Calculated properties

Br2CsIn (C2/c), neutral In vacancy, 32-atom host supercell, chemical potentials taken from the elemental phases
functional: DFT (PBEsol)
ΔEf: 0.52 eV